{"formula": "tetragonal BeCd₄S₅", "sg": "I4̄", "xc": "DFT-PBEsol", "C33 [GPa]": 87.77, "C44 [GPa]": 32.23, "maximum zone-centre vibrational frequency of the computational cell [1/cm]": 500.1, "isotropic Poisson ratio (VRH)": 0.346, "aggregate compressional wave velocity VP [km s⁻¹]": 4.589, "vt (polycrystal) [km s⁻¹]": 2.226}
{"formula": "tetragonal PdAl₅", "sg": "I4/mcm", "case": "substitutional Sn on the Al site (9-fold site), sublattice concentration 1/40", "xc": "DFT (r2SCAN)", "unit-cell parameter a [Å]": 6.373, "cell parameter along the c axis [Å]": 10.01, "mean dopant–neighbour distance over the 9 closest atoms [Å]": 2.892, "lattice volume change on a per-atom basis [%]": 0.917}
{"formula": "trigonal La₉In₃C₂", "sg": "P3̄m1", "case": "neutral La monovacancy (14-fold site), 28-atom host supercell, chemical potentials taken from the elemental phases", "xc": "DFT (r2SCAN)", "defect formation enthalpy ΔHf [eV]": 2.11}
{"formula": "monoclinic MgZn₅S₅Se", "sg": "Pm", "case": "neutral S monovacancy (site 5 of 5), 24-atom host supercell, chemical potentials taken from the elemental phases", "xc": "PBEsol+D3(BJ)", "remark": "doubtful: it includes the strain energy of another functional's geometry", "defect formation enthalpy ΔHf [eV]": 4.35}
{"formula": "trigonal Ni₅Cu₇", "sg": "P3m1", "case": "substitutional Mn on the Cu site (site 6 of 7), 14.3% Mn-doped", "xc": "DFT (r2SCAN)", "near-Fermi-level density of states (DOS, window half-width ≈ 0.4 eV) [states/eV per atom]": 0.791, "cell spin magnetic moment [μB]": 6.446, "highest spin magnetic moment among all atomic sites [μB]": 3.393}
{"formula": "tetragonal TiVMo₆", "sg": "P4/mmm", "case": "substitutional Sn on the vanadium site, sublattice concentration 1/4", "xc": "DFT (r2SCAN)", "near-Fermi-level density of states (DOS, window half-width ≈ 0.4 eV) [states/eV per atom]": 0.696}
{"formula": "monoclinic PdNi₂Se₂", "sg": "C2/m", "case": "neutral Pd monovacancy (site 1 of 3), 40 atoms/cell", "xc": "DFT (r2SCAN)", "mean outward relaxation of the nearest neighbours around the defect [Å]": 0.063, "largest displacement magnitude among host-lattice atoms [Å]": 0.145}
{"formula": "tetragonal Ti₂Co₃Al₃", "sg": "P4mm", "case": "neutral Al monovacancy (12-fold site), 32-atom host supercell, chemical potentials taken from the elemental phases", "xc": "DFT (LDA)", "remark": "doubtful: it includes the strain energy of another functional's geometry", "defect formation enthalpy ΔHf [eV]": 2.42}
{"formula": "tetragonal KCaAs", "sg": "P4/nmm", "xc": "hybrid DFT (HSE06)", "unit-cell parameter a [Å]": 5.117, "cell parameter along the c axis [Å]": 7.706, "ρ_calc [g/cm3]": 2.537, "average distance from each atom to its closest neighbor [Å]": 3.078, "average distance from As to its 5 nearest neighbors [Å]": 3.030}
{"formula": "V4N2PAs", "sg": "P-6m2", "case": "(11-20) surface, 4.5 Å film", "xc": "HSEsol", "near-Fermi-level density of states (DOS, window half-width ≈ 0.2 eV) [states/eV per atom]": 0.243}
{"formula": "InGa3N2Sb2", "sg": "Cm", "case": "(010) surface, 3.8 Å film", "xc": "DFT-PBEsol", "calculated minimum direct band gap [eV]": 1.879}
{"formula": "orthorhombic Cd₃Hg₂S₄Te(100) surface", "sg": "Imm2", "case": "8.5 Å thick film", "xc": "DFT (r2SCAN)", "surface energy [J/m2]": 0.31}
{"formula": "orthorhombic LaHI₂", "sg": "Cmcm", "xc": "PET-MAD-S 1.6+D3(BJ) (machine-learned potential)", "volume [Å³/atom]": 29.9}
{"formula": "TaNb5As2P4", "sg": "P1", "case": "neutral Ta vacancy, 48-atom cell, from the pure elements", "xc": "DFT (LDA)", "remark": "doubtful: it includes the strain energy of another functional's geometry", "defect formation enthalpy ΔHf [eV]": 4.75}
{"formula": "trigonal GaB₃N₃P(112̄0) surface", "sg": "P3m1", "case": "7.2 Å thick film", "xc": "hybrid DFT (HSE06)", "surface energy [J/m2]": -0.09}
{"formula": "Hf4Fe4Ir2Rh2Al3In", "sg": "Fmm2", "xc": "TPSS", "remark": "doubtful: it includes the strain energy of another functional's geometry", "formation energy [eV atom⁻¹]": -0.67}